crystal; space group; method; result
tetragonal CsRbTe; P4/nmm; RS-DDH; theoretical smallest direct gap 3.580 eV
orthorhombic NiCuIn; Amm2; HSE06; theoretical band gap 0.00 eV